DFT results

Task: estimate the r2SCAN ΔSCF result for Al on Ti's site next to interstitial H in anatase TiO2 (I41/amd) (charge 0, atom: O with 2 Ti at 1.90 to 1.91 Å and 1 Al at 1.91 Å, 1.9 Å from the defect) (remark: such values missed their lab check).
Answer: O 1s BE shift vs. pristine crystal -0.07 eV, initial-state O 1s binding-energy shift with respect to the pristine crystal -0.32 eV and final-state contribution to the O 1s core-level shift relative to the perfect crystal 0.25 eV

Q: What does HSE06 ΔSCF on r2SCAN geometries give for an O atom (neighbours Zn at 1.95 Å (which has 4 O), Zn at 1.96 Å (4 O), Zn at 2.05 Å (4 O), In at 2.23 Å (6 O); 2.9 Å from the defect) at an O vacancy (charge +2; the missing O was bonded to 2 In and 2 Zn; nearest metals In at 2.0 Å, Zn at 2.3 Å, Zn at 2.3 Å, In at 3.0 Å and Zn at 3.4 Å) in amorphous In-Ga-Zn oxide (In:Ga:Zn = 3:1:1) (remark: not checked against measurements; a learned potential made the glass; includes a lasting rearrangement of the glass; without the cell's charged background, about 0.2 eV higher per unit of positive charge)?
A: The ΔEB(O 1s) with respect to the pristine-film O average is 0.53 eV.

Q: What does HSE06 ΔSCF on r2SCAN geometries give for an O atom (of a hydroxyl; neighbours Ga at 1.94 Å (which has 4 O), Zn at 2.11 Å (4 O), In at 2.24 Å (6 O); H at 0.974 Å; 0.97 Å from the defect) at interstitial H (charge +1; as a hydroxyl; nearest metals Ga at 2.3 Å, Zn at 2.6 Å, In at 2.6 Å, Zn at 3.1 Å and Zn at 3.4 Å) in low-density a-InGaZnO4 (ρ = 5.24 g/cm³) (remark: a learned potential made the glass; without the cell's charged background, about 0.2 eV higher per unit of positive charge)?
A: The ΔEB(O 1s) with respect to the pristine-film O average is 2.28 eV.

Q: What does HSE06 ΔSCF on r2SCAN geometries give for an O atom (of a hydroxyl; neighbours Zn at 1.92 Å (which has 4 O), Zn at 2.03 Å (4 O), Zn at 2.14 Å (4 O); H at 0.993 Å; 0.99 Å from the defect) at interstitial H (charge -1; as a hydroxyl; nearest metals Zn at 2.4 Å, Zn at 2.4 Å, Zn at 2.6 Å, Zn at 2.6 Å and Zn at 2.7 Å) in amorphous Ga-Zn oxide (Ga:Zn = 1:5) (remark: a learned potential made the glass; metals trap two of the electrons, and in HSE06 such forms are almost never as stable as charge +1; includes a lasting rearrangement of the glass; without the cell's charged background, about 0.2 eV higher per unit of positive charge)?
A: The ΔEB(O 1s) with respect to the pristine-film O average is 1.31 eV.